Ta(HN(CH3)2)(N(CH3)2)(NH) adsorbed on N-terminated ε-TaN(10-11)
functional: rev-vdW-DF2
shortest bond from adsorbate Ta to surface N: 2.12 Å
shortest bond from adsorbate Ta to surface Ta: 2.74 Å
shortest bond from adsorbate N to surface Ta: 2.15 Å
longest Ta-N bond length within the adsorbate: 2.24 Å
longest C-N bond length within the adsorbate: 1.49 Å